{"formula": "Ga₅Rh₂Co₂Li₂", "sg": "Cmcm", "xc": "r2SCAN meta-GGA", "bulk modulus B [GPa]": 134}
{"formula": "Ba₂Ge (111)", "sg": "Fm3̄m", "xc": "r2SCAN meta-GGA", "ionization potential [eV]": 1.96}